Calculated properties

* Mo3Nb5C4 (space group Cm): PET-MAD-S 1.6 (machine-learned potential) E_f -0.43 eV per atom
* Al2In3Sb5 (space group Imm2): LDA (remark: doubtful: it includes the strain energy of another functional's geometry) E_f -0.13 eV per atom
* InIr2Mg (space group Fm-3m): PBEsol E_f -0.21 eV per atom
* LaBa2O3F (space group P4/nmm): r²SCAN+D3(BJ)-ATM (remark: doubtful: it includes the strain energy of another functional's geometry) E_f -3.34 eV per atom
* InNi4Ge3 (space group Im-3m): optB86b-vdW E_f -0.05 eV per atom
* SrCaHf3O8 (space group Cm): SevenNet-l3i5 (machine-learned potential) E_f -3.40 eV per atom
* Ti2NbZn (space group I4/mmm): r²SCAN+SOC E_f -0.09 eV per atom
* Ni3W4 (space group P6/mmm): SCAN (remark: doubtful: it includes the strain energy of another functional's geometry) E_f 0.11 eV per atom